Simulation summary

ZnLa2Si2 (space group P4/mbm, tetragonal); hybrid DFT (HSE06); calculated Eg 0.00 eV
C12H16N4O6S (space group P21, monoclinic); r²SCAN+rVV10; electron DOS effective mass 8.3 m_e; effective density of states in the conduction band at 300 K 6e+20 cm^-3; gap to the next-higher conduction band 0.00 eV; effective hole mass 3.6 m_e; hole DOS mass mdh 8.0 m_e; effective density of states in the valence band at 300 K 5.7e+20 cm^-3
VCeOSe2 (space group C2/m, monoclinic); DFT (r2SCAN); mean Ce Bader volume 18.1 Å3; mean V Bader volume 10.5 Å3; mean O Bader volume 12.1 Å3; mean Se Bader volume 26.5 Å3
SnTlS3 (space group P-1, triclinic); r²SCAN+rVV10; valence-band hole effective mass at an angle of 19° to c 0.66 m_e; hole effective mass at 14° from the normal to the ac plane 2.2 m_e; hole effective mass at 24° from the a* axis 4.4 m_e
IrRhCa2Sb2 (space group Ibam, orthorhombic); hybrid DFT (HSE06); highest Rh on-site moment magnitude within atom-centered spheres 0.33 Bohr magnetons
CoZnNa2F7 (space group Imma, orthorhombic); r²SCAN+U; electron mass parallel to the a-axis 24 m_e; effective mass of electrons along the crystallographic c axis 27 m_e
BaPtAl (space group Pnma); DFT (r2SCAN); spectral reflectance R(λ) at 450 nm 52 %; spectral reflectance R(λ) at 550 nm 55 %; spectral reflectance R(λ) at 633 nm 57 %; spectral reflectance R(λ) at 650 nm 58 %
Al6Rh5Mg (space group Immm, orthorhombic); DFT (r2SCAN); ωp 3.78 eV; square root of the mean-square Fermi velocity 5.07 ×10⁵ m/s; ρλ 19.7 ×10⁻¹⁶ Ω m²; lowest Drude plasma frequency 3.43 eV; maximum Drude plasma frequency 4.10 eV; electrical resistivity times electron mean free path (ρ·λ) for transport along the best axis 17.5 ×10⁻¹⁶ Ω m²
Pb2AcUS6 (space group R3); r²SCAN+rVV10 shifted to the HSE06 gap; n∞ 2.66; ε_inf 7.07; n(589 nm) 2.98; birefringence in the long-wavelength limit 0.089; optical anisotropy Δn (589 nm) 0.150; optical absorption edge at 1 μm⁻¹ (direct transitions only) 2.21 eV
Al2ZnCu4Hf (space group R-3m, rhombohedral); DFT (r2SCAN); Hf-5d N(EF) per eV per Hf atom 1.07; Cu-3d N(EF) per eV per Cu atom 0.12; Zn-3d N(EF) per eV per Zn atom 0.011; Al-3p N(EF) per eV per Al atom 0.42
GaMg2CuSe4 (space group I-42m, tetragonal); DFT (r2SCAN); electron DOS effective mass 0.17 m_e; effective density of states in the conduction band at 300 K 1.8e+18 cm^-3; gap to the next-higher conduction band 1.08 eV; effective hole mass 1.8 m_e; hole DOS mass mdh 2.1 m_e; effective density of states in the valence band at 300 K 7.8e+19 cm^-3
CoCrTa (space group Imma, orthorhombic); DFT (r2SCAN); unscreened Drude plasma energy 3.38 eV; minimum unscreened plasma energy over polarizations 3.26 eV; lowest plasmon energy 20.43 eV; solar absorptance at zero transmittance 38 %; visible light transmittance of a 10 nm film 13 %; width of the hyperbolic frequency range 0.00 eV